Calculated properties

1. bare Mo(110) versus α-cristobalite SiO2(101) with 4.9 NH2 per nm², initial uptake of MoCl5 after the inhibitor (dimethylamino)trimethylsilane (100 Pa; a full layer wherever it stays), precursor at 10 Pa: transition-state theory on r2SCAN+rVV10 (no better than guessing on published processes) (remark: this method missed its lab check on sticking probabilities; first steps on ideal surfaces, not a film's selectivity; the slab has a lower form; this approach missed its lab check on selectivity; uptake on Mo(110) may be too high) log10 of the uptake rate on Mo(110) over that on aminated cristobalite (250 °C) 0.0, log10 of the uptake rate on Mo(110) over that on aminated cristobalite (400 °C) 0.0, log10 of the uptake rate on Mo(110) over that on aminated cristobalite (550 °C) 0.1